{"compound": "ScAl3GeO8", "space_group": "Cm, #8", "method": "MACE-MPA-0+D3(BJ) (machine-learned potential)", "remark": "doubtful: the cell and its end members may not have kept one structure", "energy of mixing from Al4GeO8 and Sc4GeO8 in the C2/m structure [meV/atom]": 8.451}